Task: estimate the SCAN+rVV10 result for the (1 1 0) surface of Mo3Ti (space group No. 225) (11.0-Å-thick slab).
Answer: work function Φ 4.62 eV

Q: What does r²SCAN+SOC give for a neutral nitrogen antisite on the arsenic site in AlAsIn2N2 (space group No. 44) (30-atom cell, chemical potentials of the pure elements) (remark: doubtful: it includes the strain energy of another functional's geometry)?
A: The defect formation energy is -0.11 eV.

Task: estimate the WC result for the (1 0 1) surface of scheelite-type LuO4V (space group No. 88) (9.0-Å-thick slab) (remark: doubtful: it includes the strain energy of another functional's geometry).
Answer: γ_surf 1.12 J m⁻²

Task: estimate the PBEsol result for MgMnPd6 (space group No. 107).
Answer: heat of formation -0.32 eV/atom

Task: estimate the r²SCAN+D4 result for the (1 0 0) surface of ordered Hg0.6Zn0.4Te (space group No. 44) (8.9-Å-thick slab).
Answer: IP 5.24 eV

Q: What does PBEsol+D3(BJ) give for a neutral S vacancy (site 2 of 6) in MgHgZn4S6 (space group P3m1) (36-atom cell, from the pure elements) (remark: doubtful: it includes the strain energy of another functional's geometry)?
A: The defect formation energy is 4.45 eV.

Q: What does AM05 give for the (0 0 1) surface of Cu2LaNi (space group No. 2) (18.0-Å-thick slab)?
A: The work function Φ is 3.43 eV.

Task: estimate the optB88-vdW result for a neutral zirconium monovacancy (13-fold site) in As2RhZr6 (space group No. 157) (27-atom cell, chemical potentials of the pure elements) (remark: doubtful: it includes the strain energy of another functional's geometry).
Answer: defect formation energy 2.67 eV